Computed values

- rhombohedral CdAlSbS in R3m, No. 160, (11-20) facet, CdAlSbS termination above CdAlSbS, from the bulk band edges: HSE06 hybrid DFT E_vac − E_VBM 5.28 eV
- tetragonal LaZnSbO in P4/nmm, No. 129, (100) facet, LaZnSbO termination above LaZnSbO: r2SCAN meta-GGA filled surface-state level above Ev 0.21 eV, mean of the two principal surface stresses (tension positive) 0.0 N/m
- IGZO, neutral O-site vacancy (V_O) (on the site with bonds of Ga 1.89, Ga 1.89, Zn 2.00, Zn 2.34 Å), ordered crystalline, net charge 0: HSE06 hybrid DFT (remark: this method missed its lab check) ΔEf referenced to half a gas-phase O2 molecule 4.48 eV
- Co3S4 in Fd-3m, (311) surface, ending in Co over 3 S: r2SCAN meta-GGA vacuum work function 5.11 eV
- orthorhombic SrSn4 in Cmcm, No. 63, (001) facet, a half-occupied layer of Sn termination above Sn and SrSn: r2SCAN meta-GGA mean of the two principal surface stresses (tension positive) 0.7 N/m
- monoclinic zirconium oxide, F-Ca pair (F_O–Ca_Zr): PBE0 Eb ((Ca_Zr–F_O)′ from Ca_Zr′′ + F_O^•, energy released on pairing) 0.88 eV
- trigonal Pt2Se3S in P-3m1, No. 164: HSE06 hybrid DFT calculated bandgap in the monolayer limit 2.04 eV
- MgNi2O4 in I41/a, (110) surface, ending in half a plane of Mg over O, from the bulk band edges: r2SCAN meta-GGA E_vac − E_VBM 5.09 eV
- beta-germanium diselenide, self-trapped hole polaron: r2SCAN+rVV10 (remark: no self-trapped carrier was found) polaron self-trapping energy 0.00 eV
- sinoite (disilicon dinitride oxide), N-F pair (N_O–F_O): HSE06 hybrid DFT (remark: the host may rearrange around F_O(0)) Eb (neutral pair from neutral constituents, energy released on pairing) 3.07 eV
- monoclinic HZO in Pc, No. 7, Sr-Si pair (Sr_Hf–Si_Hf), long-range-ordered alloy: HSE06 hybrid DFT Eb (EF = Ev + Eg/2, energy released on pairing) 0.79 eV
- α-quartz silicon dioxide in P3221, No. 154, Mg-F pair (Mg_Si–F_O): r2SCAN meta-GGA Eb ((F_O–Mg_Si)^× from F_O^• + Mg_Si′, energy released on pairing) 3.01 eV, Eb ((F_O–Mg_Si)′ from F_O^• + Mg_Si′′, energy released on pairing) 4.08 eV